Calculated properties

We ran r2SCAN on t-phase (P42/nmc) ZrO2 with La and Ge dopants on 6.25% and 3.12% of the cation sites and compensating vacancies on 1.56% of the O sublattice (fully relaxed, single Zr29La2GeO63 SQS) (remark: the same calculation in r2SCAN+rVV10 missed its lab check; the tetragonal cell is distorted, and is tetragonal only on average) and found that its average clamped static dielectric constant is 38.8, its lowest eigenvalue of the clamped static dielectric tensor is 22.9, its intermediate principal static dielectric constant at constant strain is 42.7 and its maximum principal static dielectric constant, strain-clamped is 50.7. We ran HSE06 on tetragonal (P42/nmc) ZrO2 with Gd on 3.12% of the cation sites, Sc on 3.12% of the cation sites and compensating vacancies on 1.56% of the O sites (stress-free, one quasi-random Zr30GdScO63 cell) (remark: the same calculation in r2SCAN+rVV10 missed its lab check) and found that its average clamped static dielectric constant is 47.8, its lowest eigenvalue of the clamped static dielectric tensor is 19.8, its intermediate principal static dielectric constant at constant strain is 61.0 and its maximum principal static dielectric constant, strain-clamped is 62.6. When Mg-doped monoclinic ZrO2 (P21/c) with Mg on 3.12% of cation sites and charge-compensating vacancies on 1.56% of O sites (film constrained in plane to the (111) net of the polar phase, biaxially strained by +2%, own lowest-energy orientation, alloy modeled by one Zr31MgO63 SQS) is calculated with r2SCAN (remark: not checked against measurements), the average clamped static dielectric constant is 21.1, the static ε^S33 in the film frame, long axis at ~55° and twofold axis at ~55° to the film normal, normal within the obtuse monoclinic angle is 21.5, the average ion-clamped dielectric constant ε∞ is 4.92, the lowest eigenvalue of the clamped static dielectric tensor is 18.0, the intermediate principal static dielectric constant at constant strain is 22.2 and the maximum principal static dielectric constant, strain-clamped is 23.2. We ran PBEsol on perovskite SrHfO3 ((111) film at +2% biaxial strain, space group P21/c, pseudocubic axes a ≤ b ≤ c, single domain at 0 K and fixed strain) (remark: not checked against measurements) and found that its mean static dielectric constant ε0 is 34.3, its static k value in the film thickness direction is 29.9, its static dielectric constant along a is 32.9, its static dielectric constant along b is 32.9 and its static k value in the c direction is 37.1.